First-principles data

rhombohedral alite (Ca3O5Si), substitutional Li impurity at the Ca site (Li_Ca), 9b site (0.18, 0.82, 0.55), under growth conditions most favorable to the defect | r2SCAN with HSE06 band edges (remark: further charges may be stable; The perfect crystal gains by a distortion that a defect or a carrier set off in another calculation, so it is probably unstable at 0 K, and these numbers are for the undistorted form) | formation energy with Fermi level at valence band top (charge +1): 1.73 eV | formation energy with Fermi level at valence band top (charge 0): 0.91 eV | formation energy with Fermi level at valence band top (charge -1): 2.34 eV
tetragonal AlCuS2 in P-4m2, substitutional N impurity at the S site (N_S) | r2SCAN with HSE06 band edges (remark: further charges may be stable) | transition level above valence band (0/-1): 0.83 eV | transition level below conduction band (0/-1): 1.93 eV
NiFe(PO4)2 in R3 | DFT-r2SCAN | net magnetic moment: 0.5 μB/atom
hexagonal AsNiPd in P-62m, neutral missing As atom (v_As), 2c position, (x, y, z) = (1/3, 2/3, 0), arsenic-rich regime | DFT-r2SCAN | formation energy: 0.9 eV